[RPBE] ZrNiGa (P-62m) (remark: the lattice has imaginary phonons at 295 K in one or more functionals): lattice constant a = 6.9551 Å, lattice constant c = 3.4911 Å